Formula & Space group & System & Method & Remark & E_surf [J/m^2] \\
\hline
tetragonal CuGa3As2Te2 & P-4m2 & (001) slab & r²SCAN+rVV10 & may be polar & 1.14 \\
orthorhombic Ca2PN3 & Cmce & (010) slab & r²SCAN & - & 0.89 \\
orthorhombic LiCaCu2Al2 & Cmmm & (130) slab & GGA-PBEsol & - & 1.11 \\
hexagonal NaMo3Se3 & P6_3/m & (10-10) slab & r²SCAN+rVV10 & - & 0.29 \\
Hf2Zr5B4N4 & P3m1 & (10-12) surface & r²SCAN & - & 2.45 \\
Cd2I3Br & Cmc21 & (010) surface & r²SCAN & - & 0.02 \\
hexagonal AuRhS2 & P6_3/mmc & (10-12) slab & r²SCAN+rVV10 & - & 1.04 \\
rhombohedral (XeF2)(TeF6) & R-3 & (2-1-16) slab & r²SCAN+rVV10 & - & 0.10 \\
Cu11Au7Si2 & C2/m & (001) surface & r²SCAN & - & 1.26 \\
C49 TiGe2 & - & (041) slab & GGA-PBEsol & - & 1.29 \\
tetragonal Y2Zn6Th2O6S7 & P-4m2 & (201) slab & r²SCAN & - & 0.79 \\
monoclinic La2AlN3 & C2/c & (021) slab & r²SCAN & - & 1.27 \\
trigonal Fe2Co & P-3m1 & (10-10) slab & r²SCAN & - & 2.87 \\
CaAs2O6 & P-31m & (2-1-12) surface & r²SCAN+rVV10 & - & 1.15 \\
trigonal ScInTeO6 & P321 & (30-32) slab & r²SCAN & - & 1.40 \\
tetragonal MgGaAlSnN4 & P-42_1c & (101) slab & r²SCAN & - & 2.21 \\